First-principles data

Within r²SCAN+rVV10, the 119Sn Mössbauer effect in Sn4BiSb2 in #166 is found to have a mean isomer shift δ with respect to CaSnO3 or SnO2 of 2.69 mm/s.